1. Rh2LaB2C (100) surface (I4/mmm, #139), slab thickness = 5.8 Å: GGA-PBEsol work function Φ 4.02 eV
2. YCu, (110) film, about 7 Å thick, with Gd for the outermost Y: GGA-PBE net magnetic moment μ 2.44 μB per atom
3. SnBaS2, (010) slab, ≈12-Å-thick layer: HSE06@PBE electron affinity 1.68 eV
4. GeSi7 (Amm2): r2SCAN meta-GGA lattice parameter a 3.868 Å, lattice parameter b 7.727 Å, c 10.92 Å
5. Ge4S2TeSe (Pc): revPBE (remark: doubtful: it includes the strain energy of another functional's geometry) enthalpy of mixing ΔH_mix from the Pmn21 end members Ge2SSe and Ge2STe 4.817 meV per atom
6. Pt2Si3 (0001) surface (P6_3/mmc, #194), slab thickness = 12.0 Å: GGA-PBE (remark: doubtful: it includes the strain energy of another functional's geometry) surface energy per unit area 1.15 J/m2
7. HfZrBr5Cl (Cm, #8): rev-vdW-DF2 formation energy -1.67 eV per atom
8. Nb6TaC7 (R-3m, #166): GGA-PBE average DOS within approximately ±0.4 eV of the Fermi level 0.371 states/eV per atom